DFT results

An N atom (in C8H24N4Ta; bonded to 2 C and Ta; N-C 1.44 to 1.45 Å, N-Ta 2.04 Å; one of 2 alike) of reacted Ta(NMe2)5 (split into C8H24FN4Ta (with F from the slab, with no bond to the surface) and C2H6N (on Si)) on Si(100)-(2×1), with one F on each dimer atom (coverage 0.85 per nm²) was studied in r2SCAN+rVV10 (remark: other products may be lower), where its height along the surface normal, measured from the adsorbate-free slab's topmost heavy atom equals 3.1 angstrom. Within PBEsol ΔSCF on HSE06 geometries, an N atom (bonded to 3 Si at 1.75 to 1.88 Å; 2.9 Å from the defect's centre; 2.0 Å into the amorphous Si4O5N2 from the interface) at an N vacancy (charge 0; spin moment 1 μB; 1.6 Å into the amorphous Si4O5N2 from the interface) in a stack of Si4O5N2/Si(001) stack (remark: atoms' shifts narrowly missed their lab check; one small model of the interface; the mean of any spin-split line; the carrier is trapped on other atoms nearby) is found to have a N 1s CLS vs. mean BE inside defect-free a-Si4O5N2 of 0.03 eV. The reaction Si-C + HCl → Si-Cl + H-C of one molecule with one Si-C bond in non-crystalline SiOCN with 11 atom % H (represented by Si40O40N18C10H14) (lowest of all such bonds tested) was studied in PBE0-D3(BJ) on r2SCAN+rVV10 geometries (remark: the same calculation in r2SCAN+rVV10 missed its lab check on reaction energies; the glass is a bond-switching model), where its reaction energy ΔE referenced to the isolated molecule and the bare glass, negative if favorable equals -2.92 eV. A Ru-for-Ti substitution (Ru_Ti) in tetragonal strontium titanium trioxide (net magnetization 2 μB (q = 0), 1 μB (q = -1)) was studied in DD-r2SCAN (remark: the carrier changes its orbital on the way; depends on the cell's size; may include a distortion of the host itself; such barriers missed their lab check, and real ones can be far lower), where its Marcus barrier for electron capture in charge state 0 equals 0.04 eV and its Marcus hole-capture barrier, q = -1 equals 0.94 eV. Within RPBE, Zn_3 on O-terminated TiN(111), O filling every site of the next N layer (no reaction with the surface) (remark: the same calculation in r2SCAN+rVV10 missed its lab check; the heaped form may be barely stable, or a saddle; an idealized termination; the flat form isn't level) is found to have an energy of the heaped or upright form relative to the flat-lying form of 0.36 eV. Within r2SCAN meta-GGA, near-interface N_O plus H in an a-Al2O3/a-InGa3Zn2O8 stack (0.2 Å from interface 1 on the amorphous InGa3Zn2O8 side) (remark: one site in one model; includes a wider rearrangement of the stack; an unsure charge correction; the passivant doesn't stay bonded at the defect; not checked against measurements) is found to have an E_bind of H (isolated-atom reference, positive = stable against loss of the atom), same charge +4 with and without the atom of 3.98 eV. Within rev-vdW-DF2//r2SCAN+rVV10, the reaction OH* + MeOH → OMe* + H2O (surface group's replacement) on hydroxylated anatase TiO2(001) (4.7 terminal OH nm⁻²) (cell cross-section 1.28 nm² parallel to the surface) (remark: not checked against measurements) is found to have an activation energy from the adsorbed state of 0.55 eV, an apparent barrier referenced to separated reactants of -0.24 eV, a reverse barrier height with respect to the products in their adsorbed state of 0.19 eV and an overall energy barrier including desorption (largest rise from any state to a later one) of 0.57 eV. Within HSE06 on r2SCAN geometries, InAlP2 in the P-4m2 structure with 12.5% Ge occupancy of the Al sublattice (1.4×10²¹ cm⁻³) (chemically ordered alloy, periodic neutral impurities, r2SCAN lattice of the undoped host, spin-orbit coupling neglected) (remark: not checked against measurements) is found to have a calculated mean energy of the majority-spin Ge s level in the gap above the valence band edge of 1.72 eV, a calculated minimum energy of the majority-spin Ge s impurity band in the band gap, measured from the valence-band edge of 1.51 eV, a calculated majority-spin Ge s gap-level top, E − E_VBM of 1.82 eV, an electron filling of the spin-majority Ge s-derived gap level of 100 % and a share on Ge of the majority-spin Ge s level in the gap of 29 %. A F-for-O substitution (F_O) in alpha-aluminum(III) oxide [No. 167] (charge -1, C1 symmetry, atom: the defect's F, with 2 Al as neighbours) was studied in r2SCAN meta-GGA, where its highest single-atom vibrational wavenumber with all other atoms frozen equals 550 cm⁻¹, its ν̃_E (intermediate-stiffness axis, all other atoms fixed) equals 399 cm⁻¹ and its single-atom vibrational frequency in the softest direction with all other atoms frozen equals 341 cm⁻¹. a shorted capacitor of tetragonal (P4mm) PbZr0.5Ti0.5O3 (001) between Ru(0001) electrodes (11 cation planes thick, ending in (Zr,Ti)O2, ordered alloy, hcp Ru strained to fit the film, abrupt single-domain model) was studied in HSE06 band edges on the r2SCAN+rVV10 line-up (remark: this method missed its lab check), where its electron injection barrier at the electrode from which the polarization points away equals 1.22 eV, its electron barrier height for polarization directed toward the interface equals 0.92 eV, its Φp (P pointing away from the interface) equals 2.33 eV and its p-type SBH (polarization into the interface) equals 2.62 eV. Within HSE06 hybrid DFT, the C vacancy near the interface of a SiO2 layer on 4H-SiC(1-100) (1.2 Å into the 4H-SiC from interface 2, at a site bonded to 4 Si, Fermi level at the VBM of 4H-SiC, against graphite) (remark: one site in one model; not converged with the cell's size; not checked against measurements) is found to have a formation energy of the defect with charge q = +2 of 1.74 eV. Sc on Hf's site next to Ta on Hf's site in HfZrO4 [Pc] (polar orthorhombic phase, Hf and Zr in alternate (001) planes, charge -1, spin 1/2, about C1 symmetry, nucleus: O with 1 Ta at 2.05 Å, 1 Zr at 2.13 Å and 1 Hf at 2.15 Å, 2.05 Å from the atom with the most spin) was studied in DD-PBE0 on HSE06 geometries, where its ¹⁷O Fermi contact term equals 3.93 MHz, its ¹⁷O dipolar hyperfine coupling T (A∥ = a_iso + 2T) equals -3.41 MHz, its CQ(¹⁷O) equals 2.57 MHz and its spin-up minus spin-down electron count in the atom's Voronoi cell equals 0.040 electrons.